DFT results

rhombohedral Li4CuAt5 (space group R3m) was studied in r2SCAN+rVV10, where its volume equals 34 A^3/atom.